According to r2SCAN+rVV10, LiBeInBr4 in P21/m has a m* of holes at 7° from the normal to (001) of 0.63 m₀, a b-axis hole mass mh,b of 1.5 m₀ and a hole band mass in a direction inclined at 7° to [100] of 1.6 m₀.

At the r2SCAN level, monoclinic AuAgSe in C2/m shows a single-crystal elastic constant C46 of -3.3 GPa.